Computed values

1. CaCd₂Cl₆ (Pnnm, No. 58): r²SCAN bulk modulus 32 GPa
2. Mo₅O₁₄Cl₂ (P2₁, No. 4): r²SCAN+rVV10 bulk modulus 25 GPa
3. CoPdSi (P6̄2m, No. 189): r²SCAN bulk modulus 185 GPa
4. SiB₂O₅ (P2₁2₁2₁, No. 19): r²SCAN bulk modulus 119 GPa
5. Ni₂Si₃P (Pn3̄m, No. 224): r²SCAN bulk modulus 154 GPa
6. Sc₂Ni₆Ga₅ (Pm3̄, No. 200): r²SCAN bulk modulus 151 GPa
7. LiAuTe (F-43m): r²SCAN+rVV10 bulk modulus 62 GPa
8. Cr₂TiO₆ (P4₂/mnm, No. 136): r²SCAN+U bulk modulus 237 GPa
9. Sc₄Mo₂C₃O₃ (P3̄m1, No. 164): r²SCAN bulk modulus 224 GPa
10. CoMnN2 (P-4m2): PBEsol bulk modulus 284 GPa
11. CrTh₂N₃ (Immm, No. 71): PBEsol bulk modulus 208 GPa
12. FePdGa₃ (P3m1, No. 156): r²SCAN bulk modulus 115 GPa